Relaxed structures from a DFT study of Mg on Hf's site next to Ta on Hf's site in HfO2 (Pca21)

They can include metastable forms, forms that only their symmetry keeps from distorting, and reference structures, such as a clean host or a free molecule. Many lattices were held, and may come from another functional. Learned potentials proposed many of the starting structures, and made any amorphous part.

A supercell with the defect (46 Hf, 1 Mg, 96 O and 1 Ta atoms, charge -2, net moment 1 μB), relaxed in HSE06:
144
Lattice="-5.2461 -10.0602 5.0588 -5.2461 5.0301 -10.1176 5.2461 -5.0301 -10.1176" pbc="T T T"
Hf -0.176 -1.128 -17.75
O -1.419 -4.847 -16.44
O -1.398 0.2 -16.447
O -0.709 -2.166 -15.895
Hf -2.471 -6.229 -15.176
Hf 0.163 -3.851 -15.176
Hf -2.436 -1.17 -15.18
Mg -5.032 -8.83 -15.061
O -3.838 -5.213 -13.91
O -1.211 -4.834 -13.904
O -3.829 -0.185 -13.913
O -1.208 0.187 -13.916
O -1.915 -7.2 -13.355
O -4.541 -2.858 -13.352
O 0.698 -2.856 -13.373
O -1.923 -2.166 -13.363
O -4.523 -7.871 -13.236
Hf -2.834 -8.89 -12.65
Hf -5.42 -6.218 -12.628
Hf -0.186 -6.21 -12.64
Hf -2.801 -3.861 -12.643
Hf 2.454 -3.885 -12.644
Hf -0.171 -1.175 -12.649
Hf -2.806 1.182 -12.633
O 3.752 -4.943 -11.461
O -4.039 -10.254 -11.368
O -1.412 -9.867 -11.368
O -4.035 -5.217 -11.374
O 1.172 -5.206 -11.383
O -1.424 -4.844 -11.378
O -4.036 -0.195 -11.384
O -1.407 0.185 -11.391
O -3.311 -7.908 -10.777
O -5.951 -7.185 -10.8
O -0.704 -7.201 -10.82
O -3.327 -2.861 -10.83
O 1.918 -2.858 -10.842
O -5.952 -2.176 -10.83
O -0.707 -2.17 -10.844
O -3.317 2.141 -10.81
Hf -2.446 -11.242 -10.117
Hf -5.066 -8.881 -10.112
Hf 0.177 -8.903 -10.094
Hf -2.445 -6.211 -10.106
Hf 2.81 -6.184 -10.112
Hf -5.083 -3.862 -10.104
Hf 0.17 -3.855 -10.116
Hf -2.45 -1.171 -10.118
Hf -5.074 1.171 -10.101
O 1.388 -5.224 -8.859
O -6.454 -4.853 -8.852
O -1.217 -4.843 -8.85
O 3.991 -4.84 -8.869
O -3.833 -0.199 -8.851
O -1.21 0.184 -8.868
O -3.829 -10.251 -8.849
O -1.196 -9.924 -8.82
O -3.833 -5.221 -8.849
O -6.455 0.178 -8.849
O -1.907 -12.286 -8.364
O -4.545 -7.894 -8.285
O 0.701 -7.883 -8.295
O -7.17 -7.198 -8.295
O -1.912 -7.205 -8.293
O 3.333 -7.215 -8.305
O -4.537 -2.863 -8.301
O 0.714 -2.857 -8.316
O -7.158 -2.178 -8.302
O -1.911 -2.176 -8.318
O -4.55 2.164 -8.302
Hf -2.796 -8.891 -7.579
Hf 2.44 -8.894 -7.58
Hf -5.43 -6.198 -7.575
Hf -0.167 -6.197 -7.577
Hf -2.797 -3.857 -7.584
Hf 2.475 -3.869 -7.618
Hf -5.428 -1.18 -7.574
Hf -0.169 -1.171 -7.593
Hf -2.806 1.184 -7.587
Ta -0.244 -11.288 -7.492
Hf -8.102 -3.837 -7.524
O -9.22 -5.287 -6.352
O -4.028 -10.245 -6.329
O 1.205 -10.249 -6.316
O -1.402 -9.798 -6.288
O -4.022 -5.22 -6.324
O 1.229 -5.21 -6.329
O -6.63 -4.82 -6.324
O -1.403 -4.833 -6.324
O -4.039 -0.185 -6.324
O -1.413 0.181 -6.344
O -0.723 -12.183 -5.839
O -3.327 -7.882 -5.775
O 1.916 -7.885 -5.77
O -5.961 -7.193 -5.778
O -0.691 -7.175 -5.759
O -3.327 -2.861 -5.785
O 1.928 -2.855 -5.775
O -8.556 -2.845 -5.784
O -5.933 -2.161 -5.763
O -0.701 -2.175 -5.796
O -3.332 2.163 -5.781
Hf -2.432 -11.235 -5.06
Hf -5.076 -8.872 -5.06
Hf 0.174 -8.888 -5.055
Hf -7.74 -6.164 -5.067
Hf -2.44 -6.196 -5.051
Hf -5.074 -3.858 -5.055
Hf -2.44 -1.177 -5.054
Hf 0.191 -3.842 -5.048
O -3.841 -10.242 -3.804
O -1.213 -9.869 -3.787
O -9.076 -5.249 -3.758
O -3.832 -5.211 -3.795
O -1.202 -4.85 -3.796
O -6.466 -4.839 -3.798
O -3.836 -0.199 -3.798
O -1.209 0.17 -3.825
O -4.539 -7.882 -3.259
O -1.912 -2.197 -3.278
O -1.926 -12.212 -3.245
O -7.165 -7.206 -3.248
O -1.917 -7.203 -3.249
O -4.544 -2.861 -3.246
O 0.709 -2.851 -3.243
Hf -2.799 -8.892 -2.531
Hf -5.436 -6.2 -2.534
Hf -0.18 -6.207 -2.519
Hf -2.798 -3.847 -2.514
Hf -0.167 -1.137 -2.486
O -4.037 -10.244 -1.276
O -1.421 -9.862 -1.254
O -4.046 -5.222 -1.264
O -1.421 -4.858 -1.262
O -5.963 -7.209 -0.755
O -3.332 -7.883 -0.737
O -3.338 -2.859 -0.722
O -0.708 -2.202 -0.717
Hf -2.457 -11.22 0.019
Hf -5.079 -8.874 0.003
Hf -2.464 -6.211 0.024
O -3.848 -10.217 1.249
O -3.826 -5.197 1.261
O -4.556 -7.85 1.77
